GaAs, Hᵢ–Vac_Ga pair, spin-1/2 center with charge -1, near-Cs symmetry; r2SCAN on HSE06 geometries (remark: probably depends on the cell's size); total spin-up minus spin-down population of the As atoms 0.85 electrons; total spin-up minus spin-down population of the Ga atoms 0.14 electrons; total spin-up minus spin-down population of the H atoms 0.01 electrons
low-density a-InGaZnO₄ model with ρ = 4.75 g·cm⁻³, O atom (bonded to 2 In and 1 Ga; 3.06 Å from the defect) at an O vacancy holding one H (charge -1; as H on metal; the missing O was bonded to 1 In, 2 Ga and 1 Zn; nearest metals Ga at 1.9 Å, Ga at 2.2 Å, In at 2.3 Å, Ga at 2.9 Å and Zn at 3.0 Å); HSE06 on r2SCAN geometries (remark: such values missed their lab check; a learned potential made the glass; metals trap two of the electrons, and in HSE06 such forms are almost never as stable as charge +1); ¹⁷O quadrupolar coupling constant C_Q 6.51 MHz
dehydrated a-SiO₂ surface carrying free OH groups (1.4 per nm²) alongside strained, exposed Si atoms, C atom (in C5H13AlO; bonded to 3 H and Al; one of 2 alike) of reacted AlMe2(OiPr) (inserted into a surface Si-O bond), 0.69 nm⁻² coverage; HSE06 ΔSCF on r2SCAN+rVV10 geometries (remark: not checked against measurements; one small patch, and a learned potential made the glass; the surface is metastable, as it has a lower form; other products may be lower); C 1s binding energy shift relative to C bonded to 3 H and Al in gas-phase AlMe2(OiPr) -0.63 eV
one Ta atom on free-standing monolayer h-BN with a divacancy; rev-vdW-DF2 on r2SCAN+rVV10 geometries (remark: not checked against measurements; leaving the opening costs more); ΔE‡ for passage through the sheet, relative to the landing site 0.98 eV
Si-O bond breaking by OH⁻(aq) in SiO₂ modeled as a Si(OH)₂F-OSiH₃ cluster, 2 extra explicit H2O, [etchant] = 1 M, associative pathway; r2SCAN-D4/SMD//B3LYP-D4 (remark: this method missed its lab check); Δ‡G at 25 °C (greatest increase from the reactants or any preceding local minimum) 52.6 kJ/mol; log10 of the pseudo-first-order Eyring rate constant per bond in s⁻¹ at 25 °C and 1 mol/L etchant 3.6
Al(hfac)(CH3)2 adsorbed on Rh(111), hfac: hexafluoroacetylacetonate; rev-vdW-DF2 (remark: a bond is so stretched that an adsorbate may be little more than its pieces; some starts fell apart, so it may be short-lived); shortest Al–Rh bond length between adsorbate and surface 2.60 angstrom; shortest C–Rh bond length between adsorbate and surface 2.11 angstrom; shortest H–Rh bond length between adsorbate and surface 1.82 angstrom; shortest O–Rh bond length between adsorbate and surface 2.17 angstrom; internal Al-C bond length of the adsorbate 1.95 angstrom; internal C-H bond length of the adsorbate 1.18 angstrom
vacuum-separated HfO₂ (101) slab containing 8 cation planes and constructed from the non-centrosymmetric orthorhombic structure (space group Pca2_1), c is the polar axis, positive surface N-doped and negative surface F-doped, each on 1 of its O sites per 36 Å² cell; r2SCAN+rVV10 (remark: not checked against measurements; the k-mesh can miss a band edge); ionization potential of the positively poled surface 6.43 eV; ionisation energy I of the surface with negative bound charge 7.16 eV; Eea (positively polarised face) 2.38 eV; χ (P⁻ surface) 3.10 eV; calculated energy band gap (counting any surface states) 4.05 eV
gas-phase dissociative ionization e⁻ + Ti(NH2)(NMe2)2 → Ti(NMe2)2 + NH2⁺ + 2 e⁻; PBE0-D3(BJ)//ωB97X-D3(BJ) (remark: not checked against measurements); thermodynamic threshold (T = 0 K) 15.08 eV
a-InGaZnO (In:Ga:Zn = 1:3:2) with one O atom replaced by Cl, charge +1, as a chloride ion, with Cl bonded to Ga at 2.20 Å, Zn at 2.55 Å, Ga at 2.63 Å, Zn at 2.83 Å; DFT (r2SCAN) (remark: a learned potential made the glass; a lower form of another sort isn't counted); largest harmonic vibrational wavenumber with only the defect atoms free to move 328 cm-1; q_Bader of that Cl -0.64 e
clean tungsten (110) surface, reaction Hf(NMe2)4 → C8H23HfN4* + H* (by C-H scission; Hf(NMe2)4 = tetrakis(dimethylamido)hafnium) at a full inhibitor layer of 3-hexyne (bound by hexyne → C6H9* + ½ H2; 3.4 per nm²), 1.48 nm² supercell, gas pressure 10 Pa; transition-state theory on rev-vdW-DF2//r2SCAN+rVV10 (remark: not checked against measurements; a product has no bond to the surface, and might desorb; an unconfirmed saddle; assumes that the H is carried off; with estimated vibrations); log₁₀ of the net reaction rate per surface site (s⁻¹) at 150 °C, side reactions ignored -19.6; log₁₀ of the net reaction rate per surface site (s⁻¹) at 250 °C, side reactions ignored -17.1; log₁₀ of the net reaction rate per surface site (s⁻¹) at 350 °C, side reactions ignored -15.4
gas-phase reaction AsF3 + NH3 → AsF2(NH2) + HF; CCSD(T)//PBE0-D3(BJ) (remark: not checked against measurements; the barrier from the reactants' complex may be much higher); ΔH^‡ at 298 K for one step, referenced to isolated reactants 60.4 kJ/mol
reactant complex of the gas-phase ligand exchange Ni(CH2CHCH2)Cp + Al(CH3)2Cl → NiCpCl + Al(CH2CHCH2)(CH3)2, calculated as a singlet; PW6B95-D3(BJ)//ωB97X-D3(BJ) (remark: not checked against measurements; spin-contaminated); relative enthalpy at 298 K (vs. separated reactants) -40.7 kJ/mol
gas-phase reaction HCl + cyclo[OSiH2OSiH2OSiH2] → HOSiH2OSiH2OSiH2Cl, second reactant: a molecular model of a siloxane ring of three Si; surface modeled: silica; ωB97X-D3(BJ); ΔrS(298 K, 1 bar) -101.1 J/(mol K); ΔZPE_rxn 10.9 kJ/mol
O segregated to the coincidence interface between Ru(0001) and N-terminated TaN(0001) in the WC structure, one impurity atom per 1.01 nm², near-coincidence match of 16:13 surface cells, in-plane rotation 13.9°, misfit accommodated by straining TaN 2.2% and 2.2%; RPBE (remark: the same calculation in r2SCAN missed its lab check; an idealized interface, with no sites tried inside the TaN; the fracture surfaces are metastable); change in Griffith work of interfacial separation per solute atom (Rice-Wang, negative if embrittling), solute on the ruthenium fracture surface -2.06 eV
Rh⁻ + NH₃ channel in DEA to Rh(NH₃) in the gas phase; B2GP-PLYP-D3(BJ)//ωB97X-D3(BJ) (remark: not checked against measurements; an atom's spin-orbit lowering may be too small); thermodynamic threshold (T = 0 K) -0.09 eV
cubic Y2O3 (space group Ia-3), Si on O's site; DD-RSH-CAM (remark: the host's gap may be too wide); (4+/5+) defect level above the top of the valence band 3.63 eV; (4+/5+) defect level below the bottom of the conduction band 3.45 eV; (3+/4+) defect level above the top of the valence band 4.38 eV; (3+/4+) defect level below the bottom of the conduction band 2.70 eV; (2-/0) defect level above the top of the valence band 5.94 eV; (2-/0) defect level below the bottom of the conduction band 1.14 eV